Simulation summary

| formula | space group | functional | remark | energy gain of the FM state over the most stable alternative spin configuration [meV per magnetic atom] |
|---|---|---|---|---|
| SrNi2F6 | #121 | r²SCAN | - | -101 |
| Cr2IrN | #187 | r²SCAN | - | -281 |
| Mn5(NH3)2Se5 | Imm2 | r2SCAN+rVV10 | - | -303 |
| MnNb2S4 | Pc | r2SCAN+rVV10 | - | -35.2 |
| calcite-type VBO3 | R-3c | PBE | - | 37 |
| PuCrH9 | #187 | r²SCAN | - | -31.2 |
| LiMn2O3(OH)3 | Cm | r²SCAN | - | -6.7 |
| YNpIr3In | P-3m1 | r²SCAN | - | -22 |
| CrSi2P2Cl2 | #8 | r²SCAN | - | -44 |
| KMnVO4 | #147 | r2SCAN+U | - | -8 |
| AuVF7 | #1 | r2SCAN+U | - | -20 |
| iron(II) oxide | #3 | r2SCAN+U | - | -45 |
| NaMnF4 | #13 | r²SCAN | the magnetic order is undecided | 0.0 |
| Rh2VGe | #139 | PBE | - | 11 |
| TiPdSn | #194 | r²SCAN | - | -30 |
| iron(II) titanate | #9 | r2SCAN+U | - | -22 |
| MnNi2Pd | P4/mmm | r²SCAN | - | 111 |
| NiNbN2 | #12 | r2SCAN+rVV10 | the magnetic order is undecided | 3 |
| lithium iron(III) oxide | #71 | r2SCAN+U | - | -284 |
| Rb3Co2O5 | Pm | r2SCAN+U | - | -263.3 |
| Ni2(PO4)F | #141 | r2SCAN+U | - | -10 |
| Ca2Cr5O10 | #2 | r2SCAN+U | - | -7 |
| SrMnCrO4 | P21/m | r²SCAN | - | -47 |
| LiNbO3-type LiOsO3 | R3c | r²SCAN | - | -228.8 |
| FeZn3 | Pm-3m | r²SCAN | - | 39 |
| Fe3Sb | #221 | r²SCAN | - | 123 |
| Co2Ga2Se2S3 | C2 | r²SCAN | - | -100 |
| Ag3F8 | #2 | r²SCAN | the magnetic order is undecided | 0.0 |
| KLaNbMoO6 | #12 | r²SCAN | - | -115 |
| Li2FeO3 | C2/c | r2SCAN+U | - | -15 |
| Cr2S2Cl | #62 | r2SCAN+rVV10 | - | 4.7 |
| Re3MnRu | #12 | r²SCAN | - | -165 |